First-principles data

Within r²SCAN + transition-state theory with r²SCAN vibrations, WSi2 in I4/mmm (0.2 at.% excess W) (remark: this method missed its lab check on diffusion in compounds; uses lower magnetic states in which it wasn't relaxed; may not be converged with the cell's size; a lower path may exist) is found to have an activation energy for net-transport (non-tracer) diffusion of W in the basal plane at 300 °C of 1.24 eV, a log10 of the mass-transport (not tracer) diffusion coefficient of W in cm²/s at 100 °C in the basal plane of -21.7, a log10 of the mass-transport (not tracer) diffusion coefficient of W in cm²/s at 300 °C in the basal plane of -15.8, a log10 of the mass-transport (not tracer) diffusion coefficient of W in cm²/s at 400 °C in the basal plane of -14.2, a basal-plane Arrhenius prefactor of the net-transport diffusivity of W, not tracer of 1e-05 cm²/s and a ΔV* for W diffusion ⊥ c (net transport, not tracer) of 0.25 atomic volumes.